Computed values

| Formula | Symmetry | System | Functional | Remark | Result |
|---|---|---|---|---|---|
| zinc-blende GeSi | - | P(Ge)-P(Si) associate, an ordered alloy, charge 0, C3v symmetry, local vibrational mode: the only one, 2-fold degenerate | r²SCAN | - | harmonic vibrational frequency 476 1/cm; harmonic vibrational frequency (64-site supercell, single k-point) 462 1/cm |
| anatase titanium dioxide | I41/amd | diffusion of interstitial silver, path: the lowest for long-range travel, charge +1 | r²SCAN | not checked against measurements | lowest eigenvalue of the saddle-point elastic dipole tensor relative to the orientation-averaged ground state (positive for lattice expansion) -6.2 eV; intermediate principal component of the activation elastic dipole, saddle point minus orientation-averaged ground state (positive if it expands the crystal) 7.6 eV; highest principal value of the activation elastic dipole tensor (saddle point minus orientation-averaged ground state, positive for expansion) 13.8 eV |
| alpha-quartz silica | P3221 | Ir(Si) center, charge -1, spin 1, about C2 symmetry, nucleus: Si with 4 O at 1.60 to 1.63 Å, 3.03 Å from the atom with the most spin, mean of 2 alike | PBEsol on HSE06 geometries | - | Voronoi spin population of the atom 0.005 electrons |
| HfO2 (Pca2₁) | - | ε_xx = ε_yy = +3% referred to the polar phase's (101) plane, this phase's own lowest-energy orientation | r2SCAN+rVV10 | - | mean Hf charge state from Bader partitioning, positive for electron loss 2.74 e; mean O charge state from Bader partitioning, positive for electron loss -1.37 e |
| bare Ir(111) | - | band of the skeletal bend at CH bonded to two C and Ru (the higher in wavenumber of 2 such; one mode per cell) at the reacting site after the step Ru(EtCp)2 → C14H17Ru* + H* (Ru(EtCp)2 dissociates at a C-H bond of an ethyl's CH3), 1.0 nm² cell | r2SCAN+rVV10 | the product may have lower forms | participation of the named motion in the band 19 % |
| sixfold-coordinated site on the α-AlF3 (01-12) surface | - | ligand transfer F* + HI → I* + HF, which hands I to a top Al atom (originally bonded to 6 F), in-plane supercell area: 1.92 nm2 | transition-state theory on rev-vdW-DF2//r2SCAN+rVV10 | r2SCAN+rVV10 missed its lab check on barriers; a higher saddle may lie on the way; the barrier may be largely the molecule's release from another site; the products lie above the transition state | log10 of the rate per vacant site in s⁻¹ for barrier crossing from the gas phase, 1 Torr and 150 °C -1.0; log10 of the rate per vacant site in s⁻¹ for barrier crossing from the gas phase, 1 Torr and 250 °C -0.2; log10 of the rate per vacant site in s⁻¹ for barrier crossing from the gas phase, 1 Torr and 350 °C 0.3; log10 k (k in s⁻¹) at 150 °C, starting from the adsorbed state 1.7; log10 k (k in s⁻¹) at 250 °C, starting from the adsorbed state 3.9; log10 k (k in s⁻¹) at 350 °C, starting from the adsorbed state 5.4 |
| Si(001)-(2×1):Cl surface (termination intact outside the sites involved) | - | band of the Si-H stretch of SiH bonded to two Cl and Si (one mode per cell) at the reacting site after the step SiHCl3(g) → SiHCl2* + Cl* (at the two atoms of one dimer (bare Si and bare Si)), slab model with a cell area of 2.4 nm² | PBEsol | the product may have lower forms | mean bond length ⟨r⟩ of the stretching bonds 1.493 angstrom |
| a-Y2O3/a-SiO2 interface with a nearby oxygen vacancy | - | at a depth of 1.3 Å in amorphous SiO2 from interface 1, with 2 Si and 1 Y nearest neighbors | TASK | one site in one model; shallow levels aren't counted; includes a wider rearrangement of the stack | stable charge state at the VBM of amorphous Y2O3 2 e; q(E_F = E_CBM), a-Y2O3 0.00 e |
| a regular As-As bond with added 2 F near the interface of Al2O3 on As-terminated In0.5Ga0.5As(001) | - | 1.2 Å into the In0.5Ga0.5As from interface 1, the upper As-terminated (001) face of In0.5Ga0.5As against Al2O3 | HSE06 | one site in one model; the passivant doesn't stay bonded at the defect; includes a wider rearrangement of the stack; not checked against measurements | total energy gain from adding 2 free F atoms, charge state +2 throughout 9.51 eV; total energy gain from adding 2 free F atoms, charge state +1 throughout 8.79 eV |
| clean Ru(10-10) surface after uptake of 6.5 N atoms/nm² | - | reaction NH3(g) → N(surface) + 3/2 H2(g), in-plane supercell area: 0.92 nm2 | rev-vdW-DF2//r2SCAN+rVV10 | r2SCAN+rVV10 missed its lab check; r2SCAN+rVV10's magnetism here may be an artefact | mean reaction energy between zero coverage and this coverage 0.16 eV |
| tungsten carbide | P-6m2 | indium diffusion via vacancies, C-site substitutional–vacancy pair, vacancy also on the C site | RPBE on r2SCAN geometries | the same calculation in r2SCAN missed its lab check; an upper bound | extrinsic diffusion activation energy (fixed vacancy concentration) 2.58 eV |
| amorphous In-Ga-Zn oxide (In:Ga:Zn = 2:3:1) | - | O atom (neighbours Ga at 1.92 Å (which has 3 O), Zn at 1.93 Å (4 O), In at 2.17 Å (6 O), In at 2.50 Å (4 O); 2.44 Å from the defect) at an O vacancy holding one H (charge -1; as H on metal; the missing O was bonded to 2 In and 2 Ga; nearest metals In at 1.6 Å, In at 2.1 Å, Ga at 2.2 Å, Ga at 2.3 Å and Zn at 3.4 Å) | HSE06 ΔSCF on r2SCAN geometries | not checked against measurements; a learned potential made the glass; metals trap two of the electrons, and in HSE06 such forms are almost never as stable as charge +1; without the cell's charged background, about 0.2 eV higher per unit of positive charge | oxygen 1s core-level binding energy minus its mean value in the film without defects -0.13 eV |
| gas-phase oxidative-addition pathway from RhCl3 + Cl2 to RhCl5 | - | - | CCSD(T)//ωB97X-D3(BJ) | the same calculation in ωB97M-V missed its lab check on activation energies; a ground state's spin is unsure; a large T1 diagnostic; part of the path wasn't followed, so the barrier may be higher; its basis overbinds saddles with such heavy atoms, so the barrier is probably too low | activation enthalpy at 298 K relative to the separated reactants on the triplet surface 35.0 kJ/mol |
| α-Al2O3 | R-3c | Ni on Al's site, net spin 2 μB at charge -1 and 1 μB at charge -2 | DD-r2SCAN | - | ε(-/2-) − E_v 8.63 eV; E_c − ε(-/2-) 1.52 eV |
| gas-phase reaction between WBr5 and GeH2 yielding the insertion product W(GeH2Br)Br4 | - | - | ωB97X-D3(BJ) | the bond is only partly broken in the product | Hirshfeld charge of the tungsten atom in the product 0.26 e; Hirshfeld charge of the germanium atom in the product 0.23 e |
| a-InGaZnO (In:Ga:Zn = 3:2:1) | - | O atom (bonded to 1 In, 1 Ga and 1 Zn; 3.64 Å from the defect) at an O vacancy holding one H (charge -1; as H on metal; the missing O was bonded to 1 In, 2 Ga and 1 Zn; nearest metals Ga at 1.8 Å, Ga at 2.2 Å, In at 2.5 Å, Ga at 3.0 Å and Zn at 3.2 Å) | r²SCAN | such values missed their lab check; a learned potential made the glass; it may ionize in a larger cell; metals trap two of the electrons, and in HSE06 such forms are almost never as stable as charge +1; includes a lasting rearrangement of the glass | C_Q (e²qQ/h) of ¹⁷O 4.42 MHz; η (EFG) 0.69 |
| amorphous GaZnO_x (Ga/Zn = 2/1) | - | Ga atom (bonded to 4 O; 3.84 Å from the defect) (the higher in coupling of 2 such) at an O vacancy with one H 2.5 Å away (charge -1; as H on metal; the missing O was bonded to 2 Ga and 2 Zn; the metals nearest to the vacant site are Zn at 1.6 Å, Ga at 2.1 Å, Ga at 2.2 Å, Zn at 2.4 Å and Ga at 3.6 Å) | LAK on r2SCAN geometries | such values missed their lab check; a learned potential made the glass; metals trap two of the electrons; the sign means little, as η is near 1 | C_Q (e²qQ/h) of ⁷¹Ga -17.9 MHz |
| the aqueous cleavage of the Si-O bond of Si(OH)2F-OSiH3 (a cluster model of SiO2) by H3PO4 with H3O⁺ | - | 3 further explicit waters, etchant at 1 mol/L, its parts already together, associative path | r2SCAN-D4/SMD//B3LYP-D4 | this method missed its lab check; the change with temperature is unreliable | log10 of the per-bond transition state theory rate in s⁻¹ at 80 °C with 1 M preformed etchant complex 1.2; log10 of the per-bond transition state theory rate in s⁻¹ at 160 °C with 1 M preformed etchant complex 1.2 |
| PtAl2 | Fm-3m | P trapped at a vacancy of Al, P next to 4 Pt and 6 Al, including the vacancy's formation, P taken from P2 gas, removed Al referred to the pure element | r²SCAN | not checked against measurements | solution energy E_sol excluding zero-point energy -0.07 eV; solution energy E_sol including zero-point energy -0.05 eV |
| bare In0.5Ga0.5As(110) | - | O atom (bonded to H and O) of intact adsorbed H2O2, coverage 0.69 per nm² | PBEsol ΔSCF on r2SCAN+rVV10 geometries | its lab check passed, but had no case like this; the alloy is an ordered stand-in; at best metastable, as a reacted form is lower; less sure, as electrons probably drifted into a level that the hole pulls down | O 1s core-level binding energy (CLBE, from the surface's pre-adsorption vacuum level, aligned to one measured peak) 537.51 eV |
| hexagonal lanthanum oxide | - | N(O)-Si(La) associate, q = +1, S = 1/2, 6-fold coordinated O site with a mean La–O distance of 2.73 Å, approximate Cs symmetry | r2SCAN on HSE06 geometries | this charge is never the stable one | net unpaired spin on all lanthanum atoms combined 0.05 electrons; net unpaired spin on all nitrogen atoms combined 0.87 electrons; net unpaired spin on all oxygen atoms combined 0.08 electrons; net unpaired spin on all silicon atoms combined 0.00 electrons |
| the gas-phase protolysis ScCp2Cl + CH3OH → Sc(CH3O)CpCl + CpH | - | - | ωB97X-D3(BJ) | - | ΔS_r(T = 298 K, P = 1 bar) 22.4 J/(mol K); ΔZPE_rxn -4.8 kJ/mol |
| bare molybdenum (110) substrate | - | band of the antisymmetric C-H stretch of CH3 bonded to Si (2 modes per cell) at the reacting site before the step Cl* + SiMe3* → SiMe3Cl (earlier: SiMe3Cl dissociates at its bond to Cl), slab model with a cell area of 1.1 nm² | r2SCAN+rVV10 | - | mean bond length ⟨r⟩ of the stretching bonds 1.093 angstrom; Cartesian force constant of the bonded pair projected onto the bond axis 30.3 eV/Å² |
| reaction Al(dmap)(CH3)2* → Al(CH3)2* + dmap* on Ni(111) | - | dmap: 1-dimethylamino-2-propoxide | RPBE//rev-vdW-DF2 | a pose with a barely broken bond is lower; only an estimate, as no saddle converged; further bonds break past the saddle; the reactant is unbound in this method, so this means little | activation energy from the adsorbed reactant 1.68 eV |
| amorphous InZnO_x (In/Zn = 1/1) | - | O atom (neighbours Zn at 1.99 Å (which has 4 O), Zn at 1.99 Å (4 O), In at 2.16 Å (5 O), In at 2.17 Å (6 O)), quenched sample no. 6, free of defects | r2SCAN ΔSCF | not checked against measurements; a learned potential made the glass | oxygen 1s core-level binding energy minus its mean value in the film without defects -0.13 eV |
| diamond (carbon) | - | Be(C)-V(C) associate, total magnetic moment 1 μB for q = +1 and 0 μB for q = 0 | HISS | such values missed their lab check | vertical PL energy, conduction band electron captured by the defect at q = +1 5.58 eV; vertical photoionisation energy for hole release from charge state +1 0.44 eV |
| divanadium nitride | P-31m | manganese diffusion via vacancies, at a V lattice site with a paired V vacancy, rich limits bounded by the pure elements or by spontaneously forming vacancies, no competing compounds included | r²SCAN | this method missed its lab check; diffusion in real samples may be far faster | diffusion activation energy at the equilibrium vacancy concentration under V-rich conditions 5.10 eV; diffusion activation energy at the equilibrium vacancy concentration under N-rich conditions 3.45 eV |
| amorphous In-Zn oxide (In:Zn = 1:5) | - | O vacancy with one H 2.7 Å away (charge 0; as H on metal; the missing O was bonded to 1 In and 2 Zn; the metals nearest to the vacant site are In at 1.7 Å, Zn at 2.2 Å, Zn at 2.5 Å, Zn at 2.6 Å and Zn at 3.1 Å) | HSE06 on r2SCAN geometries | not checked against measurements; a learned potential made the glass; this form is never the stable one in HSE06 | second-moment width √M_2 of the full In, Ga and H ESR hyperfine envelope 477.6 mT; root-mean-square width of the entire electron spin resonance spectrum arising from indium, gallium and hydrogen hyperfine interactions (neglecting the nucleus that broadens it most) 2.1 mT; spin-density participation ratio normalised to a cell of about 150 atoms 0.035 |
| one Sc atom on suspended single-layer 1T-HfSe2 with a closest-spaced pair of V_Se, one per face | - | at its adsorption site | r2SCAN+rVV10 | this method missed its lab check | d_⊥ from the sheet mid-plane 2.11 angstrom |
| bare W(110) slab | - | surface W atom (bonded to 10 W, and to O of the adsorbate; 0.1 Å above the adsorbate-free surface's top heavy atom; one of 3 alike) beside intact adsorbed Si(OEt)4, surface concentration Γ = 0.88 nm⁻² | r2SCAN on r2SCAN+rVV10 geometries | partly dissociated, with a bond stretched by over 18%; at best metastable, as a reacted form is lower | Q_Bader of W (ground state) 0.26 e; QTAIM charge of W in the presence of the core hole, including the hole's charge -0.32 e; range (max − min) of W 4f7/2 shifts over like atoms in the initial-state approximation 0.13 eV |
| tantalum nitride | P-6m2 | V_Ta–Br complex, 6 N and 7 Ta around Br, counting Ta vacancy formation relative to pure Ta, Br supplied by HBr with loss of H2 | RPBE on rescaled r2SCAN geometries | not checked against measurements | solution energy E_sol excluding zero-point energy 8.15 eV; energy of solution corrected for zero-point vibrations using r2SCAN frequencies 8.17 eV |
| wurtzite GaN | P63mc | B on Ga's site next to Li on Ga's site, net spin 1 μB at charge +1 and 0 μB at charge 0, in a metastable form at charge 0 | HSE06 | the same atoms are lower as another defect; from an extrapolated curve; such barriers missed their lab check, and real ones can be far lower | classical hole capture barrier at charge 0 from the configuration coordinate diagram 0.03 eV |